First-principles data

Q: What does DFT (r2SCAN) give for monoclinic Au6PtPdBa2 [C2/m]?
A: The interband ε_2 at 3 eV is 9.2 and the interband ε_2 at 5 eV is 4.5.

Q: What does DFT (r2SCAN) give for tetragonal VTa9O25 [I-4]?
A: The pressure derivative of the band gap is 20.8 meV/GPa, the calculated volumetric deformation potential of the energy gap is -3.85 eV and the modulus of hydrostatic compression is 185 GPa.

Q: What does DFT (r2SCAN) give for tetragonal Rh2MnV [P4/mmm]?
A: The vanadium 3d occupation number per atom is 3.8, the vanadium 3d band centre (filled states only, Fermi level at zero) is -2.06 eV, the manganese 3d occupation number per atom is 5.5, the manganese 3d band centre (filled states only, Fermi level at zero) is -2.83 eV, the rhodium 4d occupation number per atom is 8.3 and the rhodium 4d band centre (filled states only, Fermi level at zero) is -2.92 eV.

Q: What does hybrid DFT (HSE06) give for Ag3InF7 [Cm]?
A: The largest unsigned sphere-projected magnetic moment among silver sites is 0.33 Bohr magnetons and the largest unsigned sphere-projected magnetic moment among fluorine sites is 0.14 Bohr magnetons.

Task: estimate the DFT (r2SCAN) result for YFe6Ge6 [Cmcm].
Answer: yttrium 4d occupation number per atom 2.5, yttrium 4d band centre (filled states only, Fermi level at zero) -3.45 eV, iron 3d occupation number per atom 6.8, iron 3d band centre (filled states only, Fermi level at zero) -2.93 eV, germanium 4s occupation number per atom 1.4 and germanium 4s band centre (filled states only, Fermi level at zero) -9.35 eV

Q: What does DFT (r2SCAN) give for Sc3ZrCo2 [Pmc21]?
A: The mean Bader charge on scandium atoms is 1.28 e, the mean Bader charge on zirconium atoms is 0.99 e and the mean Bader charge on cobalt atoms is -2.42 e.

Q: What does DFT (r2SCAN) give for orthorhombic Zn5Mg7Y [Imm2]?
A: The Zn–Zn nearest-neighbor distance is 2.70 Å, the shortest Mg–Zn bond length is 2.76 Å and the shortest Y–Mg bond length is 3.27 Å.

Task: estimate the DFT (r2SCAN) result for orthorhombic Zn6Au2Pt [Fmmm].
Answer: atomic volume 14.8 Å3/atom

Task: estimate the DFT (r2SCAN) result for tetragonal Mo5V2Ti [I4/mmm].
Answer: reflectivity for light of wavelength 450 nm 58 %, reflectivity for light of wavelength 550 nm 60 %, reflectivity for light of wavelength 633 nm 62 % and reflectivity for light of wavelength 650 nm 62 %

Task: estimate the DFT (r2SCAN) result for hexagonal RhDy2Si3 [P63/mmc].
Answer: formation enthalpy -1.01 eV atom⁻¹

Task: estimate the DFT (r2SCAN) result for monoclinic Ga2Pt2Pd3 [C2/m] (remark: metallic, and in good metals electrons carry most of the heat).
Answer: Pugh's ductility index (B/G) 5.16, longitudinal sound velocity 4.06 km/s, shear-wave speed c_s 1.60 km/s, average elastic wave velocity v_m 1.81 km/s, Debye temperature 219 K and minimum lattice thermal conductivity 0.67 W/m-K

Task: estimate the DFT (r2SCAN) result for ScVN2 [R-3m].
Answer: elastic modulus c11 466 GPa, elastic modulus c12 127 GPa, elastic modulus c13 117 GPa, elastic modulus c33 497 GPa, elastic modulus c44 190 GPa and elastic modulus c14 5.5 GPa

Q: What does DFT (r2SCAN) give for tetragonal Ru2NbLa [P4/mmm]?
A: The density of electronic states at ε_F is 0.83 per eV per atom.

Task: estimate the DFT (r2SCAN) result for rhombohedral Ru3YSi7 [R-3c].
Answer: shortest Ru–Si bond length 2.43 Å and shortest Y–Ru bond length 3.04 Å

Task: estimate the r2SCAN shifted to the HSE06 gap result for AcBeH5 [R-3c].
Answer: refractive index n (λ → ∞) 2.27, optical dielectric constant 5.15, real part of the complex refractive index at 589 nm 2.38, birefringence in the long-wavelength limit 0.118, birefringence Δn at 589 nm 0.144 and Abbe value 16

Q: What does r2SCAN+rVV10 give for monoclinic PtNiTe4 [P2/m]?
A: The shortest Ni–Te bond length is 2.59 Å and the shortest Pt–Te bond length is 2.68 Å.